- Ti6AuIn [Pm-3], at 1.5 GPa: HISS DOS near E_F (about ±0.2 eV) 0.258 states/eV per atom